DFT results

revTPSS predicts that monoclinic BiAg₂SbS₄ [No. 12] has a computed bandgap of 0.17 eV.

DFT-LDA predicts that monoclinic elemental selenium (Se) [No. 12] has an average electron speed at the Fermi level of 6.017 10⁵ m/s.

PET-OMAD-S+D3(BJ) (machine-learned potential) predicts that hexagonal ordered In₀.₅Ga₀.₅S [No. 187] (at the lattice parameters of InGaSe₂) (remark: without LO-TO splitting) has a highest phonon wavenumber at q = 0 (without LO–TO splitting) of 310 1/cm.

r²SCAN predicts that trigonal GePb₄C [No. 156] has a D_calc of 9.190 g/cc, a ⟨d_NN⟩ of 2.623 Å, a cell parameter a of 3.630 Å, a unit-cell parameter c of 14.46 Å and a Pb-site bond length averaged over the 4 nearest neighbours of 3.135 Å.